Calculated properties

According to rev-vdW-DF2, Ti(N(CH3)2)2Cl2 adsorbed on Al-terminated Al3Ti(110) precovered with 8.6 C per nm² (1.4 nm² cell) (remark: the surface itself rearranges; the layer rearranges into a lower form than its reference; it may split as it lands; the layer has a lower arrangement that the search missed; may include a further rebuilding of the surface) has a ΔΦ_ads of 0.06 eV and a highest-frequency harmonic mode of the adsorbate of 3023 cm^-1.